DFT results

compound, case, functional, remark, thermodynamic threshold energy at 0 K [eV]
gas-phase dissociative ionization e⁻ + GaMe3(AsH3) → GaMe3 + AsH3⁺ + 2 e⁻, -, B2GP-PLYP-D3(BJ)//ωB97X-D3(BJ), not checked against measurements, 9.95
the gas-phase ion-pair formation e⁻ + Nb(NEt2)3 → Nb(NEt2)2⁻ + NEt2⁺ (rearranged) + e⁻, -, r2SCAN-D4//ωB97X-D3(BJ), not checked against measurements, 8.16
electron-induced loss of a singly charged fluorine cation from gas-phase SiF3 leaving neutral SiF2 and 2 free electrons, -, r2SCAN-D4//ωB97X-D3(BJ), not checked against measurements, 22.31
ZrBr⁻ formation by electron attachment to gas-phase ZrClBr with loss of a neutral chlorine atom, -, r2SCAN-D4//ωB97X-D3(BJ), not checked against measurements, 4.34
gas-phase dissociative electron attachment e⁻ + TaMe2 → TaMe⁻ + CH3, -, CCSD(T)//ωB97X-D3(BJ), not checked against measurements; spin-contaminated, 2.32
gas-phase electron-impact dissociative ionization e + Bi(NH2)3 → Bi(NH2)2⁺ + NH2 + 2e, -, ωB97M-V//ωB97X-D3(BJ), not checked against measurements, 9.08
electron-induced loss of a singly charged hydrogen cation from gas-phase RhH(PF3)3 leaving neutral Rh(PF3)3 and 2 free electrons, -, ωB97M-V//ωB97X-D3(BJ), not checked against measurements, 16.62
gas-phase dissociative ionization e⁻ + Sb(OMe)3 → Sb(OMe)2 + OCH3⁺ (rearranged) + 2 e⁻, -, CCSD(T)//ωB97X-D3(BJ), not checked against measurements, 10.50
gas-phase dissociative ionization e⁻ + GaMe(nPr) → GaMe + nPr⁺ (rearranged) + 2 e⁻, -, r2SCAN-D4//ωB97X-D3(BJ), not checked against measurements, 8.48
gas-phase ion-pair formation e⁻ + TiCl4(OMe2) → TiCl4⁻ + Me2O⁺ + e⁻, -, B2GP-PLYP-D3(BJ)//ωB97X-D3(BJ), not checked against measurements, 7.62
gas-phase dissociative electron attachment e⁻ + YMe2(OH) → YMe(OH)⁻ + CH3, -, CCSD(T)//ωB97X-D3(BJ), not checked against measurements, 1.74
electron-induced loss of a singly charged oxygen cation from gas-phase TiO(OH) leaving neutral Ti(OH) and 2 free electrons, -, CCSD(T)//ωB97X-D3(BJ), not checked against measurements; a large triples correction; a ground state's spin is unsure, 20.65
the gas-phase ion-pair formation e⁻ + IrCp(C2H4) → IrCp⁻ + C2H4⁺ + e⁻, -, B2GP-PLYP-D3(BJ)//ωB97X-D3(BJ), not checked against measurements, 12.27
SiF + Cl⁻ channel of DEA to gaseous SiFCl, -, ωB97M-V//ωB97X-D3(BJ), not checked against measurements, 1.16
Fe(CO)2 + H⁻ channel of DEA to gaseous FeH(CO)2, -, ωB97M-V//ωB97X-D3(BJ), not checked against measurements; the double hybrid and the other functionals disagree; a ground state's spin is unsure, 1.72
the gas-phase ion-pair formation e⁻ + MoOBr → MoBr⁺ + O⁻ + e⁻, -, B2GP-PLYP-D3(BJ)//ωB97X-D3(BJ), not checked against measurements, 12.95
electron-induced loss of a singly charged iodine cation from gas-phase RuI3 leaving neutral RuI2 and 2 free electrons, -, B2GP-PLYP-D3(BJ)//ωB97X-D3(BJ), "not checked against measurements; includes a large, rough spin-orbit shift", 12.11
Be⁺ + O + 2e⁻ channel of gas-phase BeO electron ionization, -, B2GP-PLYP-D3(BJ)//ωB97X-D3(BJ), not checked against measurements, 13.52
"the gas-phase dissociative ionization e⁻ + 1,3-C4F6 → CF2CFCCF2 + F⁺ + 2 e⁻", "parent molecule: hexafluoro-1,3-butadiene", PBE0-D3(BJ)//ωB97X-D3(BJ), -, 21.87
gas-phase dissociative electron attachment e⁻ + WF5(OSiMe3) → WF4(OSiMe3) + F⁻, -, r2SCAN-D4//ωB97X-D3(BJ), not checked against measurements, 2.12
gas-phase dissociative electron attachment e⁻ + SiH2(NsBu2) → SiH(NsBu2) + H⁻, -, PBE0-D3(BJ)//ωB97X-D3(BJ), not checked against measurements, 1.63
Mg(SH) + Cl⁻ channel of DEA to gaseous MgCl(SH), -, B2GP-PLYP-D3(BJ)//ωB97X-D3(BJ), not checked against measurements, 1.18
gas-phase dissociative ionization e⁻ + GeMeBr → GeBr⁺ + CH3 + 2 e⁻, -, r2SCAN-D4//ωB97X-D3(BJ), not checked against measurements, 9.88
the gas-phase dissociative ionization e⁻ + nBu → C2H5⁺ + C2H4 + 2 e⁻, parent molecule: butyl radical, B2GP-PLYP-D3(BJ)//ωB97X-D3(BJ), not checked against measurements, 8.99